Computed values

Calculations on Cl_C-Al_Si in 4H-SiC (4H polytype, charge 0, on the Si site with 4 C at 1.89 to 1.90 Å and the C site with 4 Si at 1.88 to 1.90 Å, atom: Cl with 3 Si at 2.23 to 2.60 Å and 1 Al at 2.28 Å, part of the defect) with HSE06 ΔSCF on r2SCAN geometries (remark: such values missed their lab check, which had only other elements) yield a ΔE_B(Cl 2p) relative to Cl_C (q = +3) of -1.64 eV.

With r2SCAN ΔSCF, we obtain for Ga_Al-Cl_O in alpha-Al2O3 [R-3c] (charge -1, atom: Cl with 3 Al at 2.13 to 2.23 Å, 1 Ga at 2.55 Å and 4 O at 2.69 to 2.74 Å, part of the defect) (remark: such values missed their lab check, which had only other elements) a ΔE_B(Cl 2p) relative to Cl_O (q = +1) of -1.62 eV, an initial-state term of ΔE_B(Cl 2p) (reference: Cl on the O site, defect charge +1) of -1.42 eV and a core-hole screening contribution to the Cl 2p binding-energy shift with respect to substitutional Cl_O with charge +1 of -0.20 eV.